HSE06 gives Ag1 Lu1 Mg1 Te3 (No. 160) a calculated smallest direct band-gap energy Eg,dir of 2.65 eV.

PBE gives rock-salt ZrAs a density ρ of 6.75 g/cm3, a decomposition energy (negative if stable) of 68 meV atom⁻¹, an atomization energy per atom of 5.68 eV atom⁻¹ and a density of states at the Fermi energy of 0.53 per eV per atom.

PBE predicts that F2 H1 Na1 (No. 166) has a net magnetization of 0.00 μ_B/atom.

r2SCAN predicts that Os1 Sb3 Zr5 (No. 193) has a density ρ of 8.68 g/cm3, a decomposition energy (negative if stable) of 61 meV atom⁻¹, an atomization energy per atom of 5.61 eV atom⁻¹ and a density of states at the Fermi energy of 0.82 per eV per atom.

r2SCAN predicts that K2NaAg3(CN)6 (P-31m) has a density ρ of 2.70 g/cm3, a decomposition energy (negative if stable) of 208 meV atom⁻¹ and an atomization energy per atom of 4.81 eV atom⁻¹.

PBE gives Fe2 Ge2 Na1 (No. 139) a volume of 16.1 Å³ per atom.

r2SCAN predicts that LuTi2Se4 (C2/m) has a net magnetization of 0.00 μ_B/atom.

r2SCAN predicts that Fe2 Ni1 S4 (No. 227) has a max. atomic moment of 1.79 μB, a volume magnetization μ0M of 0.00 T, an absolute spin polarisation at the Fermi level of 0.0 % and an energy by which FM order is favored over the best competing order of -9 meV per magnetic atom.